{"formula": "4H-SiC", "sg": "P63mc", "case": "interstitial W, 4H polytype, charge +1, spin 1/2, about C3v symmetry, nucleus: W with 6 C at 2.19 to 2.31 Å and 6 Si at 2.21 to 2.55 Å, part of the defect and with the most spin", "xc": "HSE06", "remark": "transition-metal guests' couplings missed their lab check; much of the isotropic part may be the PAW potential's error; the PAW potential made test molecules' isotropic parts too large; the orbital term is left out, and may be large; the isotropic part lacks core polarization; in a test radical the isotropic part was over 25% off the all-electron value", "¹⁸³W hyperfine tensor principal value of smallest magnitude [MHz]": -57.9, "principal ¹⁸³W hyperfine coupling constant (second largest in magnitude) [MHz]": -111, "¹⁸³W principal hyperfine coupling constant of largest magnitude [MHz]": -111}
{"formula": "beta-gallium(III) oxide", "sg": "C2/m", "case": "W substituting for Ga (W_Ga), charge +2, spin 1/2, on the Ga site with 6 O at a mean 2.00 Å, about Cs symmetry, nucleus: W with 6 O at 1.91 to 2.07 Å, part of the defect and with the most spin", "xc": "HSE06", "remark": "transition-metal guests' couplings missed their lab check; much of the isotropic part may be the PAW potential's error; the PAW potential made test molecules' isotropic parts too large; the orbital term is left out, and may be large; the isotropic part lacks core polarization; in a test radical the isotropic part was over 25% off the all-electron value", "¹⁸³W hyperfine tensor principal value of smallest magnitude [MHz]": -91.5, "principal ¹⁸³W hyperfine coupling constant (second largest in magnitude) [MHz]": -101, "¹⁸³W principal hyperfine coupling constant of largest magnitude [MHz]": -202}
{"formula": "IGZO (InGaZnO4)", "sg": "P2/m", "case": "vacancy–W complex (V_Ga–W_In), Ga and Zn ordered in rows, charge +1, spin 1/2, on the In site with 6 O at a mean 2.19 Å, about C1 symmetry, nucleus: W with 7 O at 1.79 to 2.41 Å, part of the defect, 4.52 Å from the atom with the most spin", "xc": "HSE06", "remark": "transition-metal guests' couplings missed their lab check; not fully relaxed; the PAW potential made test molecules' isotropic parts too large; the isotropic part lacks core polarization; in a test radical the isotropic part was over 25% off the all-electron value", "¹⁸³W hyperfine tensor principal value of smallest magnitude [MHz]": -0.01, "principal ¹⁸³W hyperfine coupling constant (second largest in magnitude) [MHz]": -0.05, "¹⁸³W principal hyperfine coupling constant of largest magnitude [MHz]": -0.13}